Computed values

La2CdZnAs2O2 in P-4m2, neutral Zn vacancy, 32-atom cell, from the pure elements
functional: r2SCAN+D3(BJ)-ATM
remark: doubtful: it includes the strain energy of another functional's geometry
ΔE$_f$: 1.38 eV